isolated system of one neutral neon atom and one neutral technetium atom, lowest electronic state found, unrestricted calculation | scalar-relativistic r2SCAN | ⟨S**2⟩ at r = 0.2 Å: 3.75 | ⟨S**2⟩ at r = 0.25 Å: 3.75 | ⟨S**2⟩ at r = 0.3 Å: 3.75 | ⟨S**2⟩ at r = 0.35 Å: 3.75 | ⟨S**2⟩ at r = 0.4 Å: 3.76 | ⟨S**2⟩ at r = 0.45 Å: 3.76
isolated system of one neutral antimony atom and one neutral lead atom, lowest electronic state found, unrestricted calculation | scalar-relativistic r2SCAN | ⟨S**2⟩ at r = 0.4 Å: 3.76 | ⟨S**2⟩ at r = 0.45 Å: 3.76 | ⟨S**2⟩ at r = 0.5 Å: 3.76 | ⟨S**2⟩ at r = 0.6 Å: 8.76 | ⟨S**2⟩ at r = 0.7 Å: 3.76 | ⟨S**2⟩ at r = 0.8 Å: 3.76
isolated system of one neutral zinc atom and one neutral lanthanum atom, lowest electronic state found, unrestricted calculation | scalar-relativistic r2SCAN | ⟨S**2⟩ at r = 2.2 Å: 3.76 | ⟨S**2⟩ at r = 2.4 Å: 3.76 | ⟨S**2⟩ at r = 2.6 Å: 3.76
isolated system of one neutral potassium atom and one neutral niobium atom, lowest electronic state found, unrestricted calculation | scalar-relativistic r2SCAN | ⟨S**2⟩ at r = 0.6 Å: 2.01 | ⟨S**2⟩ at r = 0.7 Å: 0.00 | ⟨S**2⟩ at r = 0.8 Å: 2.01 | ⟨S**2⟩ at r = 0.9 Å: 2.01 | ⟨S**2⟩ at r = 1 Å: 2.01 | ⟨S**2⟩ at r = 1.1 Å: 6.00
isolated system of one neutral fluorine atom and one neutral ruthenium atom, lowest electronic state found, unrestricted calculation | scalar-relativistic r2SCAN | ⟨S**2⟩ at r = 0.2 Å: 3.75 | ⟨S**2⟩ at r = 0.25 Å: 3.75 | ⟨S**2⟩ at r = 0.3 Å: 3.75 | ⟨S**2⟩ at r = 0.35 Å: 3.76 | ⟨S**2⟩ at r = 0.4 Å: 3.76 | ⟨S**2⟩ at r = 0.45 Å: 3.76
isolated system of one neutral copper atom and one neutral strontium atom, lowest electronic state found, unrestricted calculation | scalar-relativistic r2SCAN | ⟨S**2⟩ at r = 0.25 Å: 0.75 | ⟨S**2⟩ at r = 0.3 Å: 0.76 | ⟨S**2⟩ at r = 0.35 Å: 0.76 | ⟨S**2⟩ at r = 0.4 Å: 0.76 | ⟨S**2⟩ at r = 0.45 Å: 0.75 | ⟨S**2⟩ at r = 0.5 Å: 0.75
isolated system of one neutral chromium atom and one neutral platinum atom, lowest electronic state found, unrestricted calculation | scalar-relativistic r2SCAN | ⟨S**2⟩ at r = 0.3 Å: 2.01 | ⟨S**2⟩ at r = 0.35 Å: 2.01 | ⟨S**2⟩ at r = 0.4 Å: 2.01 | ⟨S**2⟩ at r = 0.45 Å: 2.02 | ⟨S**2⟩ at r = 0.5 Å: 2.02 | ⟨S**2⟩ at r = 0.6 Å: 6.01
isolated system of one neutral beryllium atom and one neutral titanium atom, lowest electronic state found, unrestricted calculation | scalar-relativistic r2SCAN | ⟨S**2⟩ at r = 0.3 Å: 0.00 | ⟨S**2⟩ at r = 0.35 Å: 0.00 | ⟨S**2⟩ at r = 0.4 Å: 0.00 | ⟨S**2⟩ at r = 0.45 Å: 0.00 | ⟨S**2⟩ at r = 0.5 Å: 0.00 | ⟨S**2⟩ at r = 0.6 Å: 0.00
isolated system of one neutral neon atom and one neutral silicon atom, lowest electronic state found, unrestricted calculation | scalar-relativistic r2SCAN | ⟨S**2⟩ at r = 2.4 Å: 2.01 | ⟨S**2⟩ at r = 2.6 Å: 2.01 | ⟨S**2⟩ at r = 2.8 Å: 2.01
isolated system of one neutral cobalt atom and one neutral selenium atom, lowest electronic state found, unrestricted calculation | scalar-relativistic r2SCAN | ⟨S**2⟩ at r = 2 Å: 3.77
isolated system of one neutral nitrogen atom and one neutral ruthenium atom, lowest electronic state found, unrestricted calculation | scalar-relativistic r2SCAN | ⟨S**2⟩ at r = 0.45 Å: 0.77 | ⟨S**2⟩ at r = 0.5 Å: 0.77 | ⟨S**2⟩ at r = 0.6 Å: 0.75 | ⟨S**2⟩ at r = 0.7 Å: 0.75 | ⟨S**2⟩ at r = 0.8 Å: 0.75 | ⟨S**2⟩ at r = 0.9 Å: 0.75
isolated system of one neutral lithium atom and one neutral arsenic atom, lowest electronic state found, unrestricted calculation | scalar-relativistic r2SCAN | ⟨S**2⟩ at r = 1.4 Å: 0.00 | ⟨S**2⟩ at r = 1.5 Å: 2.01 | ⟨S**2⟩ at r = 1.6 Å: 2.01 | ⟨S**2⟩ at r = 1.8 Å: 2.01 | ⟨S**2⟩ at r = 2 Å: 2.01